Q: What does r²SCAN give for Mg3MoN3 (Cmcm)?
A: The V/N is 11.6 Å3/atom.

Q: What does HSE03 give for the (100) surface of V3PtN (C2/m) (13.2 Å film)?
A: The vacuum work function is 4.88 eV.

Task: estimate the r²SCAN result for ZnO (zinc(II) oxide) (R3m).
Answer: lattice parameter a 3.229 angstrom and lattice parameter c 23.53 angstrom

Q: What does HSE06 give for the (11-20) facet of W2C (tungsten semicarbide) (P-31m) (film 5.2 angstroms in thickness) (remark: doubtful: it includes the strain energy of another functional's geometry)?
A: The surface formation energy is 3.54 J m-2.

Q: What does PBEsol give for the point defect H(i)^0 in Ca3N (P6_3/mcm) (24-atom supercell)?
A: The density of electronic states g(E) within roughly 0.4 eV on either side of the Fermi level is 0.511 states/eV per atom.

Task: estimate the r2SCAN+D3(BJ) result for the (001) facet of Pd3Se4 (C2/m) (film 11.1 angstroms in thickness).
Answer: vacuum work function 5.42 eV

Task: estimate the TASK result for the (100) facet of YCuSb2 (P4/nmm) (film 6.4 angstroms in thickness).
Answer: calculated bandgap 0.00 eV

Task: estimate the r2SCAN+SOC result for ZrMoGe (Pnma).
Answer: density of electronic states g(E) within roughly 0.4 eV on either side of the Fermi level 0.439 states/eV per atom